Q: What does rev-vdW-DF2 give for Al3 C5 Ti3 (P6₃/mmc)?
A: The DOS near EF (about ±0.4 eV) is 0.138 states/eV per atom.

Q: What does optB88-vdW give for Al1 C4 Si1 Ti6 (P6̄m2) (at 4 gigapascals)?
A: The DOS near EF (about ±0.4 eV) is 0.311 states/eV per atom.